{"formula": "SiSe", "sg": "Cmc21", "xc": "vdW-DF-cx", "electron band mass [m_e]": 0.47}